{"compound": "diamond cubic Si", "space_group": "Fd-3m", "system": "Ga on Si's site next to S on Si's site, net spin 0 μB at charge +1 and 1 μB at charge 0", "method": "DFT-HSE06", "remark": "such values missed their lab check", "emission width at 0 K (electron capture at charge +1) [eV]": 0.06, "emission width at 0 K (hole capture at charge 0) [eV]": 0.07}
{"compound": "monoclinic HfO₂", "space_group": "P2₁/c, no. 14", "system": "Sc–vacancy complex (Sc_Hf–V_O), on the O site with 3 Hf neighbours at a mean 2.08 Å, net spin 0 μB at charge +1 and 1 μB at charge 0, in a metastable form at charge 0", "method": "HISS", "remark": "the host also self-traps holes; such values missed their lab check", "emission width at 0 K (hole capture at charge 0) [eV]": 0.55}
{"compound": "wurtzite AlN", "space_group": "P63mc", "system": "Sb on N's site, net spin 0 μB at charge +6 and 1 μB at charge +5", "method": "HISS", "remark": "one charge is never the lowest (negative U); an unsure charge correction; such values missed their lab check", "emission width at 0 K (electron capture at charge +6) [eV]": 0.55}
{"compound": "4H-SiC", "space_group": "P63mc", "system": "P on Si's site next to a vacancy of Si, on the hexagonal site of Si and the quasi-cubic site of Si, net spin 3 μB at charge 0 and 2 μB at charge -1, in a metastable form at charge -1", "method": "DD-r²SCAN", "remark": "the spin is unsure; such values missed their lab check", "emission width at 0 K (electron capture at charge 0) [eV]": 0.32, "emission width at 0 K (hole capture at charge -1) [eV]": 0.38}